exchange reaction NbI5(g) + SiH(CH3)3(g) → NbHI4(g) + SiI(CH3)3(g) / ωB97X-D3(BJ) / new Nb–H bond length in the first product: 1.69 angstrom / Mayer bond order (MBO) of the newly formed Nb–H bond in the first product: 0.92 / Hirshfeld charge q(Nb) in the first product: 0.45 e / r(Si–I) for the bond formed in the second product: 2.45 angstrom / Si-I Mayer BO (bond formed, product 2): 1.06 / Hirshfeld charge on Si in the second product: 0.35 e
the gas-phase ligand exchange Nb(N(CH3)2)5 + BH3 → NbH(N(CH3)2)4 + BH2N(CH3)2 / ωB97X-D3(BJ) / new Nb–H bond length in the first product: 1.74 angstrom / Mayer bond order (MBO) of the newly formed Nb–H bond in the first product: 0.91 / Hirshfeld charge q(Nb) in the first product: 0.76 e / r(B–N) for the bond formed in the second product: 1.39 angstrom / B-N Mayer BO (bond formed, product 2): 1.45 / Hirshfeld charge on B in the second product: 0.10 e